Computed values

bare RuAl(110), ordered monolayer of the phosphonic acid C6H7O3P (R-PO(OH)2 → RPO3H* + ½ H2, R = phenyl) by rev-vdW-DF2 (remark: this kind of calculation missed its lab check; r2SCAN+rVV10's magnetism here may be an artefact; at one density or more, a ring has leant over, and binds through its carbons) -> grafting density that minimizes the energy per molecule (candidates 3.19 and 3.99) 3.19 molecules/nm²
Ru(0001) (clean surface), ordered monolayer of the phosphonic acid C6H6F9O3P (R-PO(OH)2 → RPO3H* + ½ H2, R = 1H,1H,2H,2H-perfluorohexyl) by rev-vdW-DF2 (remark: this kind of calculation missed its lab check) -> molecular areal density of lowest energy per molecule (candidates 2.27, 2.65 and 3.17) 3.17 molecules/nm²
bare Pt(111), ordered monolayer of the amine C12H27N (R-NH2 → RNH2*, R = dodecyl) by r²SCAN+rVV10 on rev-vdW-DF2 geometries (remark: this kind of calculation missed its lab check) -> molecular areal density of lowest energy per molecule (candidates 3.75, 4.28 and 5) 3.75 molecules/nm²
bare (001)-oriented monoclinic ZrO2 surface, ordered monolayer of the alcohol C10H5F17O (R-OH → RO* + H*, R = 1H,1H,2H,2H-perfluorodecyl, H* on a surface anion) by optB88-vdW on rev-vdW-DF2 geometries (remark: this kind of calculation missed its lab check; at one density or more, the reference surface relaxed to a lower form) -> molecular areal density of lowest energy per molecule (candidates 1.86, 2.48 and 3.73) 1.86 molecules/nm²
bare Mo(110), ordered monolayer of the carboxylic acid C7H5F9O2 (R-COOH → RCOO* + ½ H2, R = 1H,1H,2H,2H-perfluorohexyl) by BEEF-vdW on rev-vdW-DF2 geometries (remark: this kind of calculation missed its lab check; at one density or more, a carboxylate has bent over, and binds through its carbon too) -> molecular areal density of lowest energy per molecule (candidates 2.38, 2.86 and 3.58) 2.38 molecules/nm²
clean (110) facet of RuO2, ordered monolayer of the alcohol C4H10O (R-OH → RO* + H*, R = butyl, H* on a surface anion) by optB88-vdW on rev-vdW-DF2 geometries (remark: this kind of calculation missed its lab check; r2SCAN+rVV10's magnetism here may be an artefact; at one density or more, protons moved, so the layer isn't quite the equation's product; at one density or more, without spin, though the layer may be magnetic) -> molecular areal density of lowest energy per molecule (candidates 2.55, 3.4 and 5.1) 2.55 molecules/nm²
Ir(111) (clean surface), ordered monolayer of the thiol C12H10S (R-SH → RS* + ½ H2, R = biphenyl-4-yl) by BEEF-vdW on rev-vdW-DF2 geometries (remark: this kind of calculation missed its lab check) -> molecular areal density of lowest energy per molecule (candidates 3.93, 4.49 and 5.24) 3.93 molecules/nm²
bare Rh(111), ordered monolayer of the alkyne C14H26 (R-C≡CH → RCC* + ½ H2, R = dodecyl) by optB88-vdW on rev-vdW-DF2 geometries (remark: this kind of calculation missed its lab check) -> molecular areal density of lowest energy per molecule (candidates 4.02, 4.6 and 5.36) 4.02 molecules/nm²